Simulation summary

With r²SCAN, we obtain for Na<sub>5</sub>Co<sub>2</sub>S<sub>5</sub> [I4mm] (remark: metallic, and in good metals electrons carry most of the heat) a B/G of 2.16, a longitudinal wave velocity of 4.42 km/s, a S-wave velocity V<sub>S</sub> of 2.37 km/s, a mean sound speed of 2.64 km/s, a T<sub>Debye</sub> of 287 K and a κ<sub>ph</sub>,min of 0.68 W/(m·K). With r2SCAN+rVV10, we obtain for WTeSe [P-6m2] a B/G of 1.30, a longitudinal wave velocity of 3.16 km/s, a S-wave velocity V<sub>S</sub> of 1.95 km/s, a mean sound speed of 2.15 km/s, a T<sub>Debye</sub> of 225 K and a κ<sub>ph</sub>,min of 0.49 W/(m·K). With r²SCAN, we obtain for YPt<sub>5</sub>Si [P4/mmm] (remark: metallic, and in good metals electrons carry most of the heat) a B/G of 2.65, a longitudinal wave velocity of 4.40 km/s, a S-wave velocity V<sub>S</sub> of 2.20 km/s, a mean sound speed of 2.47 km/s, a T<sub>Debye</sub> of 289 K and a κ<sub>ph</sub>,min of 0.76 W/(m·K). With r²SCAN, we obtain for Sc<sub>4</sub>SnSiC<sub>2</sub> [P-6m2] (remark: metallic, and in good metals electrons carry most of the heat) a B/G of 1.42, a longitudinal wave velocity of 6.97 km/s, a S-wave velocity V<sub>S</sub> of 4.20 km/s, a mean sound speed of 4.65 km/s, a T<sub>Debye</sub> of 535 K and a κ<sub>ph</sub>,min of 1.3 W/(m·K). Calculations on Cr<sub>3</sub>Mn<sub>2</sub>Ga<sub>2</sub> [R-3m] with r²SCAN (remark: metallic, and in good metals electrons carry most of the heat) yield a B/G of 1.77, a longitudinal wave velocity of 4.87 km/s, a S-wave velocity V<sub>S</sub> of 2.77 km/s, a mean sound speed of 3.08 km/s, a T<sub>Debye</sub> of 379 K and a κ<sub>ph</sub>,min of 0.99 W/(m·K). Calculations on WNi<sub>4</sub>Pt<sub>4</sub> [I4/mmm] with r²SCAN (remark: metallic, and in good metals electrons carry most of the heat) yield a B/G of 2.69, a longitudinal wave velocity of 4.74 km/s, a S-wave velocity V<sub>S</sub> of 2.36 km/s, a mean sound speed of 2.65 km/s, a T<sub>Debye</sub> of 332 K and a κ<sub>ph</sub>,min of 0.93 W/(m·K). Calculations on Hf<sub>6</sub>AuIn [Pm-3] with r²SCAN (remark: metallic, and in good metals electrons carry most of the heat) yield a B/G of 1.78, a longitudinal wave velocity of 3.92 km/s, a S-wave velocity V<sub>S</sub> of 2.23 km/s, a mean sound speed of 2.47 km/s, a T<sub>Debye</sub> of 268 K and a κ<sub>ph</sub>,min of 0.62 W/(m·K). With r2SCAN+U, we obtain for Ba<sub>4</sub>CoNbO<sub>8</sub> [Cmmm] a B/G of 2.06, a longitudinal wave velocity of 5.17 km/s, a S-wave velocity V<sub>S</sub> of 2.81 km/s, a mean sound speed of 3.13 km/s, a T<sub>Debye</sub> of 372 K and a κ<sub>ph</sub>,min of 0.95 W/(m·K).